Formula, Theory, E_rel (start = 0) [eV]
"Si: the Si(001) surface with 3 Cl added and 2 Si removed, structure bf96d3", PBEsol, -0.28